Simulation summary

monoclinic hafnium oxide in P2_1/c, nitrogen–zirconium defect pair (N_i–Zr_Hf), charge +2, spin 1/2, about C1 symmetry, nucleus: Hf with 7 O at 2.03 to 2.43 Å, 3.28 Å from the atom with the most spin | PBEsol on HSE06 geometries | Voronoi spin population of the atom: 0.010 electrons
zinc-blende gallium arsenide, substitutional palladium on the gallium site (Pd_Ga), charge -1, spin 1, about C3v symmetry, nucleus: As with 4 Ga at 2.45 to 2.47 Å, 6.18 Å from the atom with the most spin, mean of 6 alike | DD-PBE0 on HSE06 geometries (remark: the ground state is unsure; sensitive to the k-mesh) | Voronoi spin population of the atom: 0.033 electrons
4H-silicon carbide, titanium–carbon defect pair (Ti_Si–C_Si), 4H polytype, charge -1, spin 1/2, on the quasi-cubic site of Si and the quasi-cubic site of Si, about C1 symmetry, nucleus: Si with 4 C at 1.83 to 1.90 Å, 3.03 Å from the atom with the most spin | DD-PBE0 on HSE06 geometries | Voronoi spin population of the atom: 0.011 electrons
rutile tin dioxide, vacancy–niobium defect pair (V_Sn–Nb_Sn), charge -2, spin 1/2, about C1 symmetry, nucleus: Sn with 6 O at 1.93 to 2.12 Å, 2.1 Å from the atom with the most spin | DD-PBE0 on HSE06 geometries | Voronoi spin population of the atom: -0.005 electrons
ordered Hf0.5Zr0.5O2 in Pc, titanium–carbon defect pair (Ti_Hf–C_O), polar orthorhombic phase, Hf and Zr in alternate (001) planes, charge +1, spin 1/2, on the O site with 2 Hf and 1 Zr at a mean 2.11 Å, about C1 symmetry, nucleus: Ti with 6 O at 1.96 to 2.33 Å and 1 C at 2.02 Å, part of the defect, 2.02 Å from the atom with the most spin | DD-PBE0 on HSE06 geometries (remark: this charge is never the stable one) | Voronoi spin population of the atom: -0.040 electrons
zircon-type hafnium silicate, phosphorus–fluorine defect pair (P_Si–F_O), charge -1, spin 1/2, about C1 symmetry, nucleus: Si with 4 O at 1.66 to 1.74 Å and 1 P at 2.45 Å, 2.45 Å from the atom with the most spin | HSE (remark: this charge is never the stable one) | Voronoi spin population of the atom: 0.034 electrons | N_s↑ − N_s↓ in the atom's PAW sphere: 0.004 electrons | integrated p spin density inside the atomic PAW sphere: 0.010 electrons | atomic d spin population ρ_d (PAW sphere): 0.005 electrons
carbon in Fd-3m, molybdenum substitutional (Mo_C), charge -1, spin 1/2, about D2d symmetry, nucleus: Mo with 12 C at 1.86 to 2.59 Å, part of the defect and with the most spin | r2SCAN on HSE06 geometries | Voronoi spin population of the atom: 0.717 electrons
beta-silicon nitride, substitutional iridium on the silicon site (Ir_Si), charge 0, spin 1/2, about Cs symmetry, nucleus: Si with 4 N at 1.71 to 1.76 Å, 2.97 Å from the atom with the most spin, mean of 2 alike | DD-PBE0 on HSE06 geometries | Voronoi spin population of the atom: 0.005 electrons
α-quartz SiO2 in P3221, C on O's site next to S on O's site, charge +1, spin 1/2, about C1 symmetry, nucleus: S with 1 C at 1.76 Å and 2 Si at 2.18 to 2.27 Å, part of the defect, 1.76 Å from the atom with the most spin | PBEsol on HSE06 geometries | Voronoi spin population of the atom: 0.126 electrons
zinc-blende GaP in F-43m, Mg on Ga's site next to O on P's site, charge -1, spin 1/2, about Cs symmetry, nucleus: P with 4 Ga at 2.36 to 2.38 Å, 2.38 Å from the atom with the most spin | r2SCAN on HSE06 geometries | Voronoi spin population of the atom: 0.045 electrons
diamond cubic silicon in Fd-3m, nickel–boron defect pair (Ni_i–B_Si), charge 0, spin 1/2, about Cs symmetry, nucleus: Ni with 1 B at 2.10 Å and 7 Si at 2.44 to 2.77 Å, part of the defect and with the most spin | PBEsol on HSE06 geometries (remark: another electronic state than HSE06's) | Voronoi spin population of the atom: 0.074 electrons
alpha-alumina, substitutional nickel on the aluminum site (Ni_Al), charge -1, spin 1, about C3 symmetry, nucleus: Ni with 6 O at 1.98 to 2.07 Å, part of the defect and with the most spin | HSE | Voronoi spin population of the atom: 1.719 electrons | N_s↑ − N_s↓ in the atom's PAW sphere: 0.002 electrons | integrated p spin density inside the atomic PAW sphere: 0.001 electrons | atomic d spin population ρ_d (PAW sphere): 1.704 electrons
zinc-blende SiGe in F-43m, Re on Si's site, an ordered alloy, charge +1, spin 1, about Td symmetry, nucleus: Ge with 3 Si at 2.41 Å and 1 Re at 2.46 Å, 2.46 Å from the atom with the most spin, mean of 4 alike | PBEsol on HSE06 geometries (remark: another electronic state than HSE06's; not a gapped ground state in this method) | Voronoi spin population of the atom: 0.006 electrons
monoclinic ZrO2 in P21/c, Cl on O's site next to Si on Zr's site, charge 0, spin 1/2, on the O site with 3 Zr at a mean 2.09 Å, about C1 symmetry, nucleus: Zr with 7 O at 2.07 to 2.27 Å, 3.18 Å from the atom with the most spin | PBEsol on HSE06 geometries (remark: this charge is never the stable one) | Voronoi spin population of the atom: 0.157 electrons
cubic indium phosphide in F-43m, phosphorus–phosphorus defect pair (P_In–P_In), charge -1, spin 1/2, about C1 symmetry, nucleus: In with 4 P at 2.54 to 2.66 Å, 4.39 Å from the atom with the most spin | HSE (remark: this charge is never the stable one) | Voronoi spin population of the atom: 0.035 electrons | N_s↑ − N_s↓ in the atom's PAW sphere: 0.010 electrons | integrated p spin density inside the atomic PAW sphere: 0.009 electrons | atomic d spin population ρ_d (PAW sphere): 0.005 electrons
zircon (ZrSiO4), hydrogen–phosphorus defect pair (H_i–P_Si), charge -1, spin 1/2, about C1 symmetry, nucleus: P with 1 H at 1.38 Å and 4 O at 1.58 to 1.71 Å, part of the defect, 3.83 Å from the atom with the most spin | PBEsol on HSE06 geometries (remark: this charge is never the stable one) | Voronoi spin population of the atom: 0.010 electrons